Within DFT (PBEsol), the band of the bend of OH bonded to Si (one mode per cell) at the reacting site after the step O-Hf(C5H5)(NMe2)(OH)* + H2O → O-Hf(C5H5)(OH)2* + HNMe2 (earlier: HfCp(NMe2)3 binds at O-H and loses NMe2 as HNMe2, then H2O replaces the grafted group's NMe2 with OH, releasing HNMe2) on (101) surface of α-cristobalite SiO2 with 4.9 Q³ silanols/nm² (supercell cross-section 1.6 nm²) (remark: not checked against measurements; the product may have lower forms; rough, from few k-points) is found to have a per-cell infrared absorption intensity summed over x and y in the surface plane of 40 km/mol.